When In2 S1 Se3 Zn1 (Cm, monoclinic) is calculated with GGA-PBEsol, the hole conductivity effective mass (directional harmonic mean) is 0.277 m₀, the arithmetic mean of the Voigt and Reuss shear moduli is 20.75 GPa, the Hill-averaged Young's modulus is 53.00 GPa, the Γ-point frequency of the computational cell's topmost phonon branch is 296.2 cm-1, the mixing energy relative to ZnIn2Se4 and ZnIn2S4 in the P-42m structure is 2.426 meV per atom and the Poisson's ratio (Hill) is 0.277.
When MnPd2O6 (P-31m) is calculated with PBEsol+SOC, the max. atomic spin moment ms is 2.710 μB and the largest magnitude of the atomic orbital moment μL is 0.020 μB.